Calculated properties

Within r²SCAN+D4, ordered Al<sub>0.8</sub>Ga<sub>0.2</sub>N [#71] is found to have a lowest optical phonon at the zone centre (negative if imaginary) of 176.2 cm⁻¹, a mean electronic relative permittivity of 5.119 and a long-wavelength refractive index (mean over directions) of 2.263. Within DFT-PBEsol, sodium indium tin fluoride (NaInSnF<sub>6</sub>) [#149] (biaxially strained by +0.5% in the (0001) plane) is found to have a lowest optical phonon at the zone centre (negative if imaginary) of 51.12 cm⁻¹.